Computed values

## COOH(ads) on C6H6-precovered Mo(321) with a C6H6 areal density of 1.2 × 10^14 cm⁻², surface cell area 1.67 nm²
rev-vdW-DF2 results
remark: this method missed its lab check on clean surfaces; the clean surface's cell may differ in width
shift in adsorption energy vs. the clean surface (positive if weaker): -0.03 eV

## Al(CH3)2Cl adsorbed on Al-terminated RuAl(100) precovered with 1.9 dmbd per nm², 1.61 nm² cell, dmbd: 2,3-dimethylbutadiene
r2SCAN+rVV10//rev-vdW-DF2 results
remark: the same calculation in rev-vdW-DF2 missed its lab check on clean surfaces; the clean surface's cell may differ in width
shift in adsorption energy vs. the clean surface (positive if weaker): 0.14 eV

## CH3OH adsorbed on Ru(10-15) precovered with 1.8 acac per nm², 1.69 nm² cell, acac: acetylacetonate
RPBE//rev-vdW-DF2 results
remark: the same calculation in rev-vdW-DF2 missed its lab check on clean surfaces; the clean surface's cell may differ in width
shift in adsorption energy vs. the clean surface (positive if weaker): -0.11 eV

## RhCp(CO)2 adsorbed on Rh(111) precovered with 7.6 CO per nm², surface cell area 1.57 nm²
optB88-vdW//rev-vdW-DF2 results
remark: the same calculation in rev-vdW-DF2 missed its lab check on clean surfaces; it may split as it lands
shift in adsorption energy vs. the clean surface (positive if weaker): 0.27 eV

## Zn(C2H5)2 on Ir(111) with 2.5 Me-amd nm⁻² preadsorbed, 1.61 nm² cell, Me-amd: N,N'-dimethylacetamidinate
optB88-vdW//rev-vdW-DF2 results
remark: the same calculation in rev-vdW-DF2 missed its lab check on clean surfaces; an adsorbed state may be short-lived; it may split as it lands; the clean surface's cell may differ in width
shift in adsorption energy vs. the clean surface (positive if weaker): 0.51 eV

## AlCl3 adsorbed on Al/Ni-terminated NiAl(110) precovered with 3.0 (EtCp) per nm², surface cell area 1.64 nm²
r2SCAN+rVV10//rev-vdW-DF2 results
remark: the same calculation in rev-vdW-DF2 missed its lab check on clean surfaces; the clean surface's cell may differ in width; it binds differently on the clean surface
shift in adsorption energy vs. the clean surface (positive if weaker): 0.11 eV

## SiH2Cl adsorbate on Co/Si-terminated CoSi(100) with a preadsorbed iPr-amd density of 1.3 nm⁻², 1.56 nm² cell, iPr-amd: N,N'-diisopropylacetamidinate
RPBE//rev-vdW-DF2 results
remark: the same calculation in rev-vdW-DF2 missed its lab check on clean surfaces; the clean surface's cell may differ in width
shift in adsorption energy vs. the clean surface (positive if weaker): 0.05 eV

## SiH3N(CH3)2 on Si-terminated Mo3Si(110) with 8.9 Cl atoms per nm² preadsorbed, surface cell area 1.35 nm²
optB88-vdW//rev-vdW-DF2 results
remark: the same calculation in rev-vdW-DF2 missed its lab check on clean surfaces; it binds differently on the clean surface
shift in adsorption energy vs. the clean surface (positive if weaker): 1.56 eV

## SiH2I2 adsorbed on Si-terminated C54-TiSi2(111) precovered with 5.9 I per nm², 1.36 nm² cell
rev-vdW-DF2 results
remark: this method missed its lab check on clean surfaces; a pose with a barely broken bond is lower; an adsorbed state may be short-lived; it may split as it lands; the layer has a lower arrangement that the search missed; it binds differently on the clean surface
shift in adsorption energy vs. the clean surface (positive if weaker): 0.01 eV

## SiH3Cl adsorbed on Ni/Si-terminated NiSi(111) precovered with 1.9 dmap per nm², 1.54 nm² cell, dmap: 1-dimethylamino-2-propoxide
r2SCAN+rVV10//rev-vdW-DF2 results
remark: the same calculation in rev-vdW-DF2 missed its lab check on clean surfaces; the layer has a lower arrangement that the search missed; the clean surface's cell may differ in width; it binds differently on the clean surface
shift in adsorption energy vs. the clean surface (positive if weaker): -0.48 eV